DFT results

Ge3Sn2SiN8 [Pm, #6] by PBE (remark: doubtful: the cell and its end members may not have kept one structure) => ΔE_mix vs. P-6 Ge3Si3N8 and P-6 Ge3Sn3N8 52.70 meV atom⁻¹